DFT results

[Stillinger-Weber (force field)] SSe₄Zn₅ (space group R3m), biaxially strained by +2.4% in the (112̄0) plane, cell otherwise fixed: strain-induced change in total energy = 12.93 meV/atom, average in-plane stress (σxx + σyy)/2 (tensile > 0) = 3.799 GPa
[EAM (force field)] FeTa₅ (space group P4/mmm), biaxially strained by +2.4% in the (100) plane: strain-induced change in total energy = 9.754 meV/atom, average in-plane stress (σxx + σyy)/2 (tensile > 0) = 3.911 GPa
[HSE06+D3] Al₂Mg₂SeTe₄ (space group P3̄m1), ε_[11̄00] = +0.5%, uniaxial (remark: doubtful: the cell may not be fully relaxed): strain-induced change in total energy = 0.121 meV/atom, tension-positive uniaxial stress = 0.387 GPa
[SevenNet-0 (machine-learned potential)] Ba₂LaO₆Ru (space group R3̄), biaxially strained by +1.5% in the (0001) plane (remark: not the ground state): strain-induced change in total energy = 3.608 meV/atom, average in-plane stress (σxx + σyy)/2 (tensile > 0) = 2.423 GPa
[PET-OMat-S (machine-learned potential)] Ga2Al2PAs3 (space group Fmm2), +1.5% biaxial strain in the (001) plane, other dimensions held: strain-induced change in total energy = 4.836 meV/atom, average in-plane stress (σxx + σyy)/2 (tensile > 0) = 2.164 GPa
[LDA] MgYScHfO6 (space group R3), -3.6% biaxial strain in the (0001) plane, other dimensions held: strain-induced change in total energy = 45.28 meV/atom, average in-plane stress (σxx + σyy)/2 (tensile > 0) = -18.56 GPa
[TM] Sr2SiF8 (space group C2/m), +1% uniaxial strain along [001]: strain-induced change in total energy = 0.276 meV/atom, tension-positive uniaxial stress = 1.147 GPa
[r2SCAN] Pb₆S₃SeTe₂ (space group C2/m), +3.6% shear, axes [010] and [100]: strain-induced change in total energy = 5.892 meV/atom, shear stress = 1.767 GPa
[MACE-MPA-0 (machine-learned potential)] Al₅AsSb₄ (space group R3m), +0.75% shear, axes [0001] and [112̄0]: strain-induced change in total energy = 0.114 meV/atom, shear stress = 0.171 GPa
[PET-OMat-S (machine-learned potential)] zinc-blende BeS (space group F-43m), +3% biaxial strain in the (001) plane, other dimensions held: strain-induced change in total energy = 16.62 meV/atom, average in-plane stress (σxx + σyy)/2 (tensile > 0) = 5.794 GPa
[PBEsol] Mg₅O₆Zn (space group P6̄m2), biaxially strained by +1% in the (112̄0) plane: strain-induced change in total energy = 1.141 meV/atom, average in-plane stress (σxx + σyy)/2 (tensile > 0) = 1.816 GPa
[rev-vdW-DF2] rhombohedral S₂W, ε_[112̄0] = +1%, uniaxial: strain-induced change in total energy = 1.180 meV/atom, tension-positive uniaxial stress = 2.191 GPa
[MEAM (force field)] MoPt2-type Pt₂V, biaxially strained by +2% in the (001) plane, cell otherwise fixed: strain-induced change in total energy = 20.22 meV/atom, average in-plane stress (σxx + σyy)/2 (tensile > 0) = 10.60 GPa
[MACE-MPA-0 (machine-learned potential)] AlInO₂ (space group I4mm), ε_[110] = +1%, uniaxial: strain-induced change in total energy = 1.062 meV/atom, tension-positive uniaxial stress = 2.173 GPa
[rigid-ion Morse (force field)] ZrGe2O6 (space group P-31m), +2.25% shear strain between [11-20] and [0001]: strain-induced change in total energy = 2.934 meV/atom, shear stress = 4.015 GPa
[GFN1-xTB (tight binding)] Al₂GaP₃ (space group Imm2), biaxially strained by +3% in the (001) plane, cell otherwise fixed: strain-induced change in total energy = 17.75 meV/atom, average in-plane stress (σxx + σyy)/2 (tensile > 0) = 4.080 GPa
[LDA] chalcopyrite CdSnAs2 (space group I-42d), -0.8% biaxial strain in the (110) plane: strain-induced change in total energy = 1.195 meV/atom, average in-plane stress (σxx + σyy)/2 (tensile > 0) = -0.886 GPa
[MACE-MPA-0 (machine-learned potential)] alpha-BMo, biaxially strained by +1.6% in the (100) plane, cell otherwise fixed: strain-induced change in total energy = 14.04 meV/atom, average in-plane stress (σxx + σyy)/2 (tensile > 0) = 12.98 GPa
[PET-OMAD-S+D3(BJ) (machine-learned potential)] 3R-MoSe₂ (space group R3m), ε_[112̄0] = +1.5%, uniaxial: strain-induced change in total energy = 2.035 meV/atom, tension-positive uniaxial stress = 2.386 GPa
[MS-PBEl] α-O₇V₂Zn₂, ε_[001] = -1.5%, uniaxial (remark: doubtful: the cell may not be fully relaxed): strain-induced change in total energy = 0.769 meV/atom
[PET-MAD-S 1.6 (machine-learned potential)] cubic BaO₃Zr, +3% shear, axes [110] and [001]: strain-induced change in total energy = 3.622 meV/atom, shear stress = 2.611 GPa
[LDA] rock-salt SnTe (space group Fm-3m), -1% biaxial strain in the (111) plane: strain-induced change in total energy = 1.485 meV/atom, average in-plane stress (σxx + σyy)/2 (tensile > 0) = -0.786 GPa
[PET-MAD-S 1.6 (machine-learned potential)] Pt2AgAu (space group P2/m), +2% biaxial strain in the (001) plane, other dimensions held: strain-induced change in total energy = 16.45 meV/atom, average in-plane stress (σxx + σyy)/2 (tensile > 0) = 7.588 GPa
[mBEEF] AlN (space group Fm3̄m), biaxially strained by -3.6% in the (001) plane: strain-induced change in total energy = 40.13 meV/atom, average in-plane stress (σxx + σyy)/2 (tensile > 0) = -23.26 GPa
[r2SCAN] GaInN₄Sc₂ (space group P2/m), biaxially strained by +2.4% in the (001) plane, cell otherwise fixed: strain-induced change in total energy = 19.47 meV/atom, average in-plane stress (σxx + σyy)/2 (tensile > 0) = 11.27 GPa
[r2SCAN] chalcopyrite AgTlSe2 (space group I-42d), -0.75% biaxial strain in the (100) plane: strain-induced change in total energy = 0.341 meV/atom, average in-plane stress (σxx + σyy)/2 (tensile > 0) = -0.253 GPa
[r2SCAN+rVV10] CdPb₂S₅Sn₂ (space group R3̄m), biaxially strained by +1.5% in the (0001) plane: strain-induced change in total energy = 3.041 meV/atom, average in-plane stress (σxx + σyy)/2 (tensile > 0) = 1.332 GPa
[GAM] PbTe (space group P6₃/mmc), ε_[112̄0] = +0.8%, uniaxial: strain-induced change in total energy = 0.213 meV/atom, tension-positive uniaxial stress = 0.259 GPa
[r2SCAN] Ba₃O₂P₂Se₆ (space group P3̄m1), biaxially strained by +0.75% in the (0001) plane: strain-induced change in total energy = 0.465 meV/atom, average in-plane stress (σxx + σyy)/2 (tensile > 0) = 0.341 GPa
[PBEsol] Cd₄HgS₄Te (space group Imm2), biaxially strained by +2% in the (001) plane: strain-induced change in total energy = 2.897 meV/atom, average in-plane stress (σxx + σyy)/2 (tensile > 0) = 0.865 GPa
[r2SCAN] C₂O₆SrZn (space group R3̄), biaxially strained by +1.5% in the (101̄0) plane, cell otherwise fixed: strain-induced change in total energy = 3.233 meV/atom, average in-plane stress (σxx + σyy)/2 (tensile > 0) = 2.871 GPa
[PBEsol] As₂Ga₃InP₂ (space group R3m), +3.38% shear, axes [0001] and [11̄00]: strain-induced change in total energy = 2.945 meV/atom, shear stress = 1.243 GPa